formula	method	remark	adatom–Cu bond length (shortest) at the most stable site [angstrom]	vertical distance above the outermost atom of the clean surface, at the minimum-energy site [angstrom]	net atomic charge from Bader analysis at the most stable site [e]	adatom local spin magnetic moment, magnitude, by Hirshfeld analysis at the energetically most favorable site [μ_B]
Ru monomer on Cu(111) with a quarter of the first-layer atoms replaced by Au	r²SCAN+rVV10	the added element's arrangement is assumed	2.43	1.64	0.20	2.57